{"compound": "bimolecular gas-phase exchange Rh(CH₃)₃F₃ + Al(CH₃)₃ → Rh(CH₃)₄F₂ + Al(CH₃)₂F", "method": "ωB97X-D3(BJ)", "length of the reacting Al–C bond in the second reactant [Å]": 1.96, "Al-C Mayer BO (reacting bond, reactant 2)": 1.05, "Hirshfeld charge on Al in the second reactant [e]": 0.59}
{"compound": "reactant complex of the gas-phase ligand exchange MoHCp(CO)3 + Al(CH3)3 → MoH(CH3)(CO)3 + Al(CH3)2Cp", "system": "singlet", "method": "ωB97X-D3(BJ)", "Al–C separation for the bond created by the reaction [Å]": 3.45, "Mayer bond order of the Al–C bond formed in the reaction": 0.00}
{"compound": "reactant complex of the gas-phase ligand exchange Ru(CH3)Cp(CO)2 + AlCl3 → Ru(CH3)Cl(CO)2 + AlCpCl2", "system": "singlet", "method": "ωB97X-D3(BJ)", "Al–C separation for the bond created by the reaction [Å]": 4.27, "Mayer bond order of the Al–C bond formed in the reaction": 0.00}